At the HSE06 level, Be3ZnSe4 (Amm2) shows a calculated band gap E$_{g}$ of 3.28 eV. At the HSE06 level, Nb$_{3}$In (P4/mmm) shows a near-Fermi-level density of states (DOS, window half-width ≈ 0.2 eV) of 0.433 states/eV per atom. According to N12, RuAl2 (I4/mmm) (+0.75% uniaxial strain along [001]) has an energy relative to the unstrained structure of 0.462 meV atom⁻¹ and a uniaxial stress σ (positive in tension) of 1.400 GPa. At the PBEsol level, Ca$_{2}$MgO$_{3}$ (P$\bar{3}$m1) shows a highest Gamma-point phonon wavenumber of the calculated cell of 555.4 1/cm. According to MACE-MPA-0 (machine-learned potential), In$_{4}$O$_{5}$Te (C2/m) has a volume per atom of 18.2 A^3/atom. According to r²SCAN, LaAlTa$_{2}$O$_{8}$ (Cmmm) has a harmonic average of the effective mass of holes over crystal directions of 2.780 m0. At the r²SCANh level, Sr$_{3}$La$_{2}$O$_{5}$Te (P4/mmm) shows an optical absorption threshold at 10 per micron of 4.244 eV, a reflectance R at λ = 589 nm of 14.35 %, a 589 nm refractive index of 2.219, an imaginary part of the refractive index at 589 nm of 0.026, a 193 nm refractive index of 1.983 and an imaginary part of the refractive index at 193 nm of 1.566. According to MS0, YRhNi (Imma) has a volume per atom of 16.2 A^3/atom.